{"compound": "monoclinic PbCd₂SeTe₂", "space_group": "Cm, no. 8", "method": "HSEsol", "calculated band gap [eV]": 1.83}
{"compound": "rhombohedral WSnS₂Se₂", "space_group": "R3m, no. 160", "method": "SCAN+rVV10", "calculated band gap [eV]": 0.00}